{"formula": "ordered W0.5Mo0.5Te0.5S1.5", "case": "2D slab", "xc": "rSCAN", "remark": "doubtful: it includes the strain energy of another functional's geometry", "enthalpy of mixing from the two-dimensional end members WMoTe4 and WMoS4 of the same structure type [meV atom⁻¹]": -39.92}